formula; symmetry; method; remark; harmonic mean of the directional hole effective masses [m0]
cubic Ca2 O6 Sc1 Ta1; No. 225; TPSS; doubtful; 1.285
tetragonal Ge1 Mg2 N4 Si1; No. 121; DFT-LDA; -; 1.354